Calculated properties

Task: estimate the PBEsol ΔSCF on r2SCAN+rVV10 geometries result for a surface Ti atom (bonded to 5 N, and to Cl of the adsorbate; level with the adsorbate-free surface's top heavy atom; one of 5 alike) beside the adsorbed product of the step MoCl5 → MoCl4* + Cl* on bare TiN(100) (coverage 0.86 per nm²) (remark: its lab check passed, but had no case like this; its calibration, in a metal, may not carry over; the product may have lower forms).
Answer: E_B(Ti 2p3/2) (E_F = 0, calibrated to one experimental line) 454.88 eV